Simulation summary

| formula | symmetry | case | theory | remark | surface energy σ [J m⁻²] |
|---|---|---|---|---|---|
| Lu4ZrN4(101) surface | C2/m | - | r²SCAN | - | 1.4 |
| NaAlO2(100) surface | Cm | - | r²SCAN | - | 1.3 |
| half-Heusler MgNiSb | F-43m | (100) surface, no spin | r²SCAN | - | 1.2 |
| NiCu11Ge3Sb(101) surface | P2_1/m | spin-restricted | r²SCAN | - | 1.0 |
| La2BeB7(010) surface | Pmc2_1 | - | r²SCAN | - | 1.9 |
| La8PdTa6WO32(01-1) surface | P1 | - | r²SCAN | - | 1.3 |
| ThFe3Hg2(20-21) surface | P6/mmm | - | r²SCAN | perhaps lowered by a distortion | 0.9 |
| Ac2O2Te(001) surface | I4/mmm | differently terminated | r2SCAN+rVV10 | may be polar | 1.7 |
| ScIn7Ge7O24(CO4) | P1 | (110) face | r²SCAN | - | 1.0 |
| Al3MoO6 | P21/m | (20-1) surface | r2SCAN+U | - | 1.1 |
| BiAsO3(011) surface | P-1 | - | r²SCAN | - | 0.2 |
| Y2CoRu(311) surface | Fm-3m | - | r²SCAN | - | 1.5 |
| InHf3N2 | P63/mmc | (0001) surface | r²SCAN | - | 1.8 |
| MgBePtO4(001) surface | Pnma | - | r²SCAN | - | 1.6 |
| ZrVNi4 | F-43m | (111) surface | r²SCAN | - | 2.3 |
| K3La(O2)3 | P213 | (210) surface | r²SCAN | - | 0.4 |
| Li7Co(O2)8(111) surface | C2/m | - | r²SCAN | - | 0.6 |
| MnFe3N4(001) surface | Pmc2_1 | - | r²SCAN | - | 1.4 |
| Na2Ba2YB3N6(311) surface | Fmmm | - | r²SCAN | may be polar | 1.2 |
| Fe12GeSi8Te3(001) surface | P4mm | - | r²SCAN | - | 0.1 |
| Cs2KYH6(110) surface | Fm-3m | - | r²SCAN | - | 0.3 |
| Ni4Ga3Si(10-11) surface | R3 | spin-restricted | r²SCAN | - | 1.5 |
| Li2PtAl(110) surface | F-43m | - | r²SCAN | - | 1.1 |
| NiIn3 | P-3m1 | (11-20) surface, no spin | RPBE | - | 0.5 |